Q: What does r2SCAN meta-GGA give for CaZn2(OH)6·2H2O [P21/c]?
A: The E_hull is 0.0 meV/atom, the cohesive energy per atom is 3.83 eV atom⁻¹ and the calculated density is 2.65 g/cm³.

Task: estimate the r2SCAN meta-GGA result for zinc-blende MgS.
Answer: average partial charge on magnesium by Bader partitioning 1.68 e and average partial charge on sulfur by Bader partitioning -1.68 e

Task: estimate the r2SCAN meta-GGA result for Hf2Mn [P-3m1].
Answer: absolute value of eQV_zz/h at the manganese nucleus 32.6 MHz and position of the highest-frequency peak in the manganese NQR spectrum 9.79 MHz

Q: What does r2SCAN meta-GGA give for reidite (ZrSiO₄) [#88]?
A: The elastic stiffness C11 is 449 GPa, the elastic stiffness C12 is 197 GPa, the elastic stiffness C13 is 156 GPa, the elastic stiffness C33 is 335 GPa, the elastic stiffness C44 is 98.4 GPa and the elastic stiffness C66 is 149 GPa.

Task: estimate the r2SCAN meta-GGA result for Ca3Ir4Sn4 [I-43m].
Answer: average partial charge on calcium by Bader partitioning 1.43 e, average partial charge on iridium by Bader partitioning -1.26 e and average partial charge on tin by Bader partitioning 0.19 e

Q: What does r2SCAN meta-GGA give for Mg₂CoGe [#194]?
A: The mean interband ε″ (800–2500 nm) is 21.

Q: What does r2SCAN meta-GGA give for Ca4Ir6O19 [I23]?
A: The average partial charge on calcium by Bader partitioning is 1.65 e, the average partial charge on iridium by Bader partitioning is 2.06 e and the average partial charge on oxygen by Bader partitioning is -1.00 e.

Q: What does r2SCAN meta-GGA give for K₂Mg₅In₃ [#139]?
A: The optical reflectivity R at 450 nm is 76 %, the optical reflectivity R at 550 nm is 60 %, the optical reflectivity R at 633 nm is 64 % and the optical reflectivity R at 650 nm is 64 %.

Task: estimate the r2SCAN meta-GGA result for CmAsO₃ [#11].
Answer: As–O nearest-neighbor distance 1.76 Å and d_NN(Cm–O) 2.46 Å

Q: What does r2SCAN meta-GGA give for LaRhSiN [#129] (remark: metallic, and in good metals electrons carry most of the heat)?
A: The electronic contribution to the thermal conductivity at 300 K (Wiedemann–Franz law) is 19 W/m-K, the B/G is 2.02, the speed of sound (longitudinal) is 6.07 km/s, the transverse elastic wave velocity v_t is 3.32 km/s, the Debye velocity is 3.70 km/s, the θ_Debye is 433 K and the minimum lattice contribution to the thermal conductivity is 1.1 W/m-K.

Q: What does r2SCAN meta-GGA give for Mg₅CrRh₆ [#71]?
A: The total magnetic moment per atom is 0.00 Bohr magnetons per atom.

Task: estimate the r2SCAN+U result for LiBa₂PuO₆ [#225].
Answer: average partial charge on lithium by Bader partitioning 0.91 e, average partial charge on barium by Bader partitioning 1.62 e, average partial charge on plutonium by Bader partitioning 2.65 e and average partial charge on oxygen by Bader partitioning -1.13 e